Simulation summary

With optB86b-vdW, we obtain for an Y_Ca center (site 1 of 2) in Ca2GaInN2 [P4mm] (on 1 of 8 sublattice sites) (remark: doubtful: it includes the strain energy of another functional's geometry) a substitution energy of -1.50 eV.
Calculations on a Ti_Nb center (next to 8 Nb) in Nb3Rh [P4/mmm] (on 1 of 24 sublattice sites) with r²SCAN+SOC yield a density of states within about 0.4 eV of the Fermi level of 0.877 states/eV per atom.
With HSE06 hybrid DFT, we obtain for an In_P^0 center (site 1 of 3) in GaIn5P6 [C2] (36-atom cell, chemical potentials of the pure elements) (remark: doubtful: it includes the strain energy of another functional's geometry) a defect formation energy of 3.31 eV.
Calculations on a HfNb2Si2(100) slab [P4/mbm] (10.2 Å thick layer) with HSE06 hybrid DFT yield a density of states within about 0.2 eV of the Fermi level of 0.571 states/eV per atom.
Calculations on GaIn3Rh3 [R-3m] with DFT (PBEsol) yield a bulk modulus of 150 GPa.
With HSE06 hybrid DFT, we obtain for a V_Ga^0 center (site 1 of 4) in As4Ga4InN [R3m] (calculated in a cell of 40 atoms) a calculated gap between filled and empty levels of 0.000 eV.
With DFT (PBEsol), we obtain for Co2InLa10Sn [I4/mmm] an energy of formation of -0.24 eV/atom.
Calculations on a Ba5In2Zn(010) slab [Pbam] (7.1 Å thick layer) with HSE06 hybrid DFT (remark: doubtful: it includes the strain energy of another functional's geometry) yield a surface energy of 0.31 J/m2.